crystal; symmetry; method; DOS near E_F (about ±0.2 eV) [states/eV per atom]
tetragonal Ta2W2TiC5; I4/mmm; AM05; 0.376
tetragonal tungsten disilicide; -; PBEsol; 0.084